Computed values

1. CaUF6 (P31m, No. 157): r2SCAN+U ΔEf -4.08 eV atom⁻¹
2. V4NiB4 (Immm, No. 71): GGA-PBEsol ΔEf -0.76 eV atom⁻¹
3. Ca2ScNbO6 (P21/c): r²SCAN ΔEf -3.42 eV atom⁻¹
4. WMoIrB2 (Imm2, No. 44): r2SCAN+rVV10 ΔEf -0.38 eV atom⁻¹
5. CaMgSn (F-43m, No. 216): r²SCAN ΔEf -0.56 eV atom⁻¹
6. CdInGaSnP4 (P222): r2SCAN+rVV10 ΔEf -0.27 eV atom⁻¹
7. Li3(O2)F (R-3c, No. 167): rev-vdW-DF2 ΔEf -2.02 eV atom⁻¹
8. RbInAs4 (C2, No. 5): r2SCAN+rVV10 ΔEf -0.35 eV atom⁻¹